La4Zn in I4/mmm by DFT (r2SCAN) => average Bader volume of La 34.8 Å3, average Bader volume of Zn 29.1 Å3
Sr2PdPtIn4 in Amm2, #38 by DFT (r2SCAN) => average Bader volume of Sr 19.7 Å3, average Bader volume of Pd 24.8 Å3, average Bader volume of Pt 28.0 Å3, average Bader volume of In 26.2 Å3
C11H10F3IN2O3S in P-1, #2 by r²SCAN+rVV10 => average Bader volume of F 15.7 Å3
Ti5Pt4Ga in P4/mmm, #123 by DFT (r2SCAN) => average Bader volume of Ti 10.2 Å3, average Bader volume of Pt 21.0 Å3, average Bader volume of Ga 19.7 Å3
Ni4Cu2Al in P21/m by DFT (r2SCAN) => average Bader volume of Ni 12.0 Å3, average Bader volume of Cu 11.8 Å3, average Bader volume of Al 5.4 Å3
CeCoGe2 in Cmcm, #63 by DFT (r2SCAN) => average Bader volume of Ce 20.5 Å3, average Bader volume of Co 14.1 Å3, average Bader volume of Ge 19.8 Å3
Y8SnBi5 in I-4 by r²SCAN+rVV10 => average Bader volume of Y 18.8 Å3, average Bader volume of Sn 42.4 Å3, average Bader volume of Bi 43.0 Å3
NiAl2Cl8 in C2/c, #15 by r²SCAN+U+rVV10 => average Bader volume of Ni 10.2 Å3, average Bader volume of Al 4.6 Å3, average Bader volume of Cl 31.1 Å3
AlPO4 in I-4 by DFT (r2SCAN) => average Bader volume of Al 3.5 Å3, average Bader volume of P 2.7 Å3, average Bader volume of O 19.0 Å3
NbMnCo in Imma, #74 by DFT (r2SCAN) => average Bader volume of Nb 14.6 Å3, average Bader volume of Mn 12.2 Å3, average Bader volume of Co 13.3 Å3
GaSnBr5 in Cc by r²SCAN+rVV10 => average Bader volume of Ga 12.7 Å3, average Bader volume of Sn 27.9 Å3, average Bader volume of Br 38.9 Å3
La3Pt2Ga4 in C2/m, #12 by DFT (r2SCAN) => average Bader volume of La 23.2 Å3, average Bader volume of Pt 27.5 Å3, average Bader volume of Ga 20.6 Å3
BaCa3Pd in Cm, #8 by DFT (r2SCAN) => average Bader volume of Ba 45.6 Å3, average Bader volume of Ca 29.8 Å3, average Bader volume of Pd 65.1 Å3
Rb2AgAcBr6 in P21/c, #14 by r²SCAN+rVV10 => average Bader volume of Rb 29.0 Å3, average Bader volume of Ag 20.3 Å3, average Bader volume of Ac 25.2 Å3, average Bader volume of Br 41.7 Å3
Ba2Ag2Au3 in Cmcm by DFT (r2SCAN) => average Bader volume of Ba 26.6 Å3, average Bader volume of Ag 22.4 Å3, average Bader volume of Au 29.4 Å3
LaCoZr2N4 in Cmcm, #63 by DFT (r2SCAN) => average Bader volume of La 18.1 Å3, average Bader volume of Co 9.6 Å3, average Bader volume of Zr 11.1 Å3, average Bader volume of N 13.1 Å3